Calculated properties

Within DFT-LDA, a 4-layer stack of BN in Ab Bc Cb Ac stacking (stacking listed bottom to top, anions in uppercase) (remark: not checked against measurements; the LDA lacks long-range dispersion) is found to have an E_b per interface of 10.17 meV/Å^2.
Within ωB97M-V/SMD//B3LYP-D4, the first transition state in the aqueous cleavage of the Ge-Si bond of Ge(OSiH3)3-SiH3 (a cluster model of SiGe under its native oxide) by OH⁻ (3 further explicit waters, etchant at 1 mol/L, associative path; at this point: Ge-O forms and H transfer) is found to have a Ge-Si Wiberg bond order (bond to the leaving group) of 0.91, an IAO partial charge of the central Ge of 1.29 e, a net atomic charge of the leaving Si from IAO population analysis of 0.46 e and a Wiberg bond order (WBO) of the forming germanium–oxygen bond of 0.17.
Within PBE0-D3(BJ)//ωB97X-D3(BJ), the gas-phase ion-pair formation e⁻ + HfCl3(NEt2) → HfCl3⁻ + NEt2⁺ (rearranged) + e⁻ (remark: not checked against measurements) is found to have a thermodynamic energy threshold E_thr at 0 K of 8.08 eV.
Within r²SCAN+rVV10//rev-vdW-DF2, the reaction H2O* + I* → HI* + OH* on Al-terminated θ-CuAl2(001) (remark: not checked against measurements) is found to have a reaction energy with each species adsorbed separately of 0.53 eV.
Within a mean-field microkinetic model on rev-vdW-DF2 (worse than guessing on published processes), thermal ALD of WSi2 on Si-terminated tetragonal WSi2(112) using WO2Cl2 and then SiH3N(CH3)2 (doses: 10 Pa for 2 s then 100 Pa for 10 s, with 5 s purges) (remark: this model missed its lab check; some by-products' volatility is assumed; saturation is unsure, as dense layers rebuild the surface; no growth of WSi2, with solid SiO2 favoured; that may be false, as this functional puts deposition too far uphill) is found to have a net growth per cycle of silicon at a deposition temperature of 300 °C of 0.00 atoms/nm², a net growth per cycle of tungsten at a deposition temperature of 300 °C of 0.00 atoms/nm², a net growth per cycle of silicon at a deposition temperature of 400 °C of 0.00 atoms/nm² and a net growth per cycle of tungsten at a deposition temperature of 400 °C of 0.00 atoms/nm².
Within r2SCAN meta-GGA, w-ZnO:Mg with Mg at 66.7% of cation sites ((0001)-oriented film at -1% biaxial strain, single Mg32Zn16O48 special quasirandom structure) (remark: not checked against measurements) is found to have a static dielectric constant perpendicular to c at fixed strain of 6.14 and a c-axis static dielectric constant, strain-clamped of 7.11.
water attack on cluster-modeled SiGe (GeH(GeH3)2-SiH3) with Ge-Si bond rupture in aqueous solution (microsolvated by 3 additional waters, in pure water, direct adduct-free channel) was studied in r²SCAN-D4/SMD//B3LYP-D4 (remark: this method missed its lab check), where its G(reactant complex) − G(separated reactants) at 25 °C equals 20.2 kJ/mol, its ΔG‡ of the first step (concerted Ge–O formation and Ge–Si cleavage) measured from the separated reactants at 25 °C equals 205.3 kJ/mol, its Gibbs free energy change from the separated reactants to the bond-cleaved intermediate bearing a new group on the central atom at 25 °C equals 180.7 kJ/mol and its ΔG(separated reactants → product complex) at 25 °C equals 34.3 kJ/mol.
Within ωB97M-V//ωB97X-D3(BJ), the gas-phase dissociative ionization e⁻ + AlMe2I → AlMeI⁺ + CH3 + 2 e⁻ (remark: not checked against measurements) is found to have a thermodynamic energy threshold E_thr at 0 K of 10.18 eV.
Within r²SCAN with spin–orbit coupling + Boltzmann transport, HfRh3 [Pm-3m] (remark: the same calculation in r2SCAN missed its lab check) is found to have a ρ_ph(295 K) of 11.7 μΩ·cm, a ρ_ph(373 K) of 15.0 μΩ·cm and a ρ_ph(673 K) of 27.4 μΩ·cm.
Within r2SCAN meta-GGA, the cobalt silicide CoSi2 [Fm-3m] (fluorite-type structure, in uniaxial strain normal to (110), lateral lattice held) (remark: not checked against measurements; in r2SCAN an instability sets in before the peak) is found to have a σ_ideal (uniaxial strain, first true-stress peak) of 33.0 GPa, a critical engineering strain ε_c at peak tensile stress of 24 % and an ideal-strength-to-longitudinal-modulus ratio (σ_ideal/M) of 0.103.
the reaction Al(CH3CH(CH2)CH3)2(CH3O)* → Al(CH3CH(CH2)CH3)2* + CH3O* on Al-terminated Al3Ta(110) was studied in RPBE//rev-vdW-DF2, where its E_a,app (from the gas-phase reactant) equals 0.04 eV.
Within r2SCAN meta-GGA, an O atom (neighbours Ga at 1.88 Å (which has 4 O), In at 2.08 Å (6 O), In at 2.16 Å (5 O); 3.24 Å from the defect) at an O vacancy holding two H (charge +1; as H2; the missing O was bonded to 1 In, 2 Ga and 1 Zn; nearest metals Ga at 2.1 Å, Ga at 2.3 Å, In at 2.4 Å, Zn at 2.8 Å and Ga at 3.4 Å) in amorphous indium gallium zinc oxide with an atomic ratio of In:Ga:Zn = 2:3:1 (remark: not checked against measurements; a learned potential made the glass; this form is never the stable one in HSE06) is found to have an isotropic ¹⁷O hyperfine constant a_iso of -102 MHz, a ¹⁷O hyperfine coupling A_xx (smallest-magnitude principal value) of -93.0 MHz, an oxygen-17 principal hyperfine parameter A of intermediate magnitude of -94.0 MHz and a principal ¹⁷O HFCC (largest in magnitude) of -119 MHz.
The reaction O-H* + AlMe2(OiPr) → O-AlMe(OiPr)* + CH4 (first ligand exchange) on α-cristobalite SiO2(101) with 4.9 single silanols per nm² (1.63 nm² cell) was studied in transition-state theory on rev-vdW-DF2//r²SCAN+rVV10 (remark: r2SCAN+rVV10 missed its lab check on barriers), where its log10 k_ads→TS (k in s⁻¹) at 100 °C equals 7.3, its log10 k_ads→TS (k in s⁻¹) at 200 °C equals 8.7, its log10 k_ads→TS (k in s⁻¹) at 300 °C equals 9.5 and its log10 k_ads→TS (k in s⁻¹) at 400 °C equals 10.1.
Within LAK + Landauer transport, bcc-Ta ATGB Σ3 (77-2)/(1 1 10) (tilt axis [1-10]) (remark: the same calculation in r2SCAN missed its lab check) is found to have a resistance–area product (RA) of 0.640 fΩ m², a mean electron reflection probability for incidence from the (77-2) grain of 50.7 %, a mean electron reflection probability for incidence from the (1 1 10) grain of 52.3 % and an areal Landauer conductance of 0.8042 ×10¹⁵ S/m².
Within LAK on r²SCAN geometries, a Ga atom (bonded to 5 O; 2.62 Å from the defect) at an O vacancy (charge 0; the missing O was bonded to 3 In and 1 Ga; nearest metals In at 1.6 Å, In at 2.2 Å, In at 2.5 Å, Ga at 2.6 Å and Zn at 3.4 Å) in InGaZnO4 (amorphous, low density, 4.75 g/cm³) (remark: such values missed their lab check; a learned potential made the glass) is found to have a C_Q(⁷¹Ga) of -25.4 MHz.
Within transition-state theory on rev-vdW-DF2//r²SCAN+rVV10, the reaction Ru(EtCp)(NC4H4) → RuC11H13N(H)* (in which the surface's O-H bond parts, with what it took from the surface in brackets; Ru(EtCp)(NC4H4) = (ethylcyclopentadienyl)(pyrrolyl)ruthenium) on amorphous MoO3, OH coverage 4.1 nm⁻² (native MoOx model) (surface cell area 1.46 nm², p = 10 Pa) (remark: this method missed its lab check on sticking probabilities; a higher saddle may lie on the way; no saddle was found; one patch of a glass that a learned potential made) is found to have a log10 of the gross forward rate per site in s⁻¹ at 250 °C, not corrected for the reverse reaction of 4.2.
Within optB88-vdW//rev-vdW-DF2, the step in which adsorbed CH3C(CH)C(CH)CH3 and adsorbed O react to give adsorbed CH3C(C)C(CH)CH3 and adsorbed OH on Ru(10-11) (remark: not checked against measurements) is found to have a reaction energy with each species adsorbed separately of -0.04 eV.
Within r²SCAN with semicore states, a Zn atom (bonded to 4 O at 1.92 to 2.07 Å) in amorphous InZnO_x (In/Zn = 1/3) (quenched sample no. 1, free of defects) (remark: such values missed their lab check; a learned potential made the glass) is found to have an electric quadrupole interaction constant C_Q(⁶⁷Zn) of -20.9 MHz.
Within HISS, an O vacancy near the interface of nitrided SiO2 on the polar faces of 4H-SiC (0.4 Å into the amorphous SiO2 from interface 1, the Si face, (0001), of 4H-SiC against nitrided SiO2, total charge 0, reaction: Si-Si + H2 → Si-H + H-Si) (remark: one path at one site in one model; may include a change elsewhere in the stack; not checked against measurements) is found to have a formation energy of the initial state from the neutral site and gas-phase H2 of 0.05 eV, a transition-state energy relative to the isolated neutral site and gas-phase H2 of 2.02 eV and a final-state energy relative to the isolated neutral site and gas-phase H2 of -0.43 eV.
A Ga atom (neighbours O at 1.84, 1.86 and 1.90 Å; nearest metal Zn at 2.68 Å; 3.86 Å from the defect) with the most spin in its sphere at an O vacancy holding one H (charge 0; as H on metal; the missing O was bonded to 1 Ga and 3 Zn; nearest metals Ga at 1.8 Å, Zn at 2.0 Å, Zn at 2.0 Å, Zn at 2.6 Å and In at 3.3 Å) in amorphous indium gallium zinc oxide with an atomic ratio of In:Ga:Zn = 1:3:6 was studied in LAK on r²SCAN geometries (remark: a learned potential made the glass; this form is never the stable one in HSE06), where its local s spin magnetization inside the PAW sphere equals 0.117 electrons, its α minus β p-electron population in the atom's PAW sphere equals 0.113 electrons and its d spin density integrated over the atom's PAW sphere equals 0.007 electrons.
cleavage of the ZnCl(OH2)–Cl bond in gas-phase ZnCl2(OH2) was studied in r²SCAN-D4//ωB97X-D3(BJ) (remark: not checked against measurements), where its ΔE_diss(0 K) equals 4.53 eV.
Within r²SCAN+rVV10, one H2 molecule in porous organosilicate glass (SiCOH) with two methyl groups to three Si (modelled as Si27C18O45H54) (at one cell's lowest site, centred 3.03 Å from the nearest atom of the undisturbed glass, closest contact H to O 2.82 Å, at rest) (remark: the glass is a bond-switching model) is found to have a QTAIM charge of the molecule of 0.00 e, a length of the intramolecular bond (r_intra) of 0.745 Å, a max. atomic displ. (host atoms) of 0.07 Å and a host strain energy of 0.00 eV.
O(i) migration in tantalum nitride TaN [P-6m2] (H2O/H2 atmosphere with 1 bar of each gas, along the fastest direction [001], extrapolated from the dilute regime assuming no compound forms) was studied in RPBE + harmonic transition-state theory on rescaled r²SCAN geometries and vibrations (remark: not checked against measurements; a lower path may have been missed), where its log10 permeability in atoms/(m·s) at 100 °C equals -67.9, its log10 permeability in atoms/(m·s) at 400 °C equals -28.6 and its log10 permeability in atoms/(m·s) at 800 °C equals -10.3.
SiBr on (110)-oriented tetragonal MoSi2 with a mixed Mo/Si terminating layer was studied in rev-vdW-DF2 (remark: some starts fell apart, so it may be short-lived), where its Bader net charge Q_ads equals -0.26 e, its adsorption-induced work function shift Δφ for a surface area of 1.25 nm² per adsorbate equals 0.27 eV and its highest-frequency harmonic mode of the adsorbate equals 306 cm-1.
gaseous CFI3 (name: fluorotriiodomethane) was studied in B2GP-PLYP-D3(BJ)//ωB97X-D3(BJ), where its vertical ionization potential equals 9.08 eV.
Within r2SCAN meta-GGA, an O atom (bonded to 1 In, 1 Ga and 2 Zn; 3.74 Å from the defect) at interstitial H (charge +1; as a hydroxyl; nearest metals Ga at 2.7 Å, In at 2.8 Å, In at 2.8 Å, In at 2.8 Å and Zn at 2.9 Å) in amorphous In-Ga-Zn oxide (In:Ga:Zn = 3:1:2) (remark: such values missed their lab check; a learned potential made the glass; includes a lasting rearrangement of the glass) is found to have a ¹⁷O quadrupole coupling C_Q (eQV_zz/h) of 3.18 MHz and an EFG asymmetry parameter η of 0.53.
Within RPBE//rev-vdW-DF2, the reaction Mo((CH3)3CNH)((CH3)3CN)(NH2)* + H* → Mo((CH3)3CN)(NH2)* + (CH3)3CNH2* on Mo/N-terminated β-Mo2N(001) (remark: the program warned about an electronic state; the saddle is only one stage's, and another may be higher; DFT didn't follow the whole path) is found to have an E_a relative to separately adsorbed reactants of 1.83 eV.
Within ωB97M-V//ωB97X-D3(BJ), the gas-phase dissociative electron attachment e⁻ + TeHCl → TeH⁻ + Cl (remark: not checked against measurements) is found to have a thermodynamic energy threshold E_thr at 0 K of 0.49 eV.
A nearest-neighbor Ge(Si)–Vac(N) pair in β-Si3N4 (charge -2, spin 1/2, on the N site with 3 Si at a mean 1.74 Å, about Cs symmetry, nucleus: N with 2 Si at 1.69 to 1.72 Å and 1 Ge at 2.01 Å, 2.01 Å from the atom with the most spin) was studied in HSE06 hybrid DFT, where its ¹⁴N principal hyperfine coupling constant (smallest in magnitude) equals -3.73 MHz, its ¹⁴N principal hyperfine coupling constant (middle by magnitude) equals -3.97 MHz, its principal ¹⁴N hyperfine coupling constant of largest magnitude equals -4.66 MHz and its core contribution to A_iso(¹⁴N) equals 0.36 MHz.
perovskite-phase LaAlO3 ((111) film, -2% epitaxial strain, C2/m structure, pseudocubic cell with a ≤ b ≤ c) was studied in PBEsol on r²SCAN+rVV10 geometries (remark: this method missed its lab check; its symmetry isn't settled), where its high-frequency dielectric constant along a equals 4.80, its optical dielectric constant along the b axis equals 4.83 and its c-axis electronic dielectric constant equals 4.83.
C_S in free-standing monolayer 2H-MoS2 under 2% biaxial tensile strain was studied in r²SCAN+rVV10 (remark: a lower bound, as the guest's own compounds aren't counted; not checked against measurements), where its E_f (q = 0), Mo-rich, μ_C from graphite equals 2.50 eV and its E_f (q = 0), S-rich, μ_C from graphite equals 3.87 eV.
Within LAK on r²SCAN geometries, an O atom (bonded to 2 Ga and 1 Zn at 1.82 to 1.98 Å) in amorphous indium gallium zinc oxide with an atomic ratio of In:Ga:Zn = 2:1:3 (quenched sample no. 2, free of defects) (remark: such values missed their lab check; a learned potential made the glass) is found to have a ¹⁷O quadrupole coupling C_Q (eQV_zz/h) of 4.06 MHz.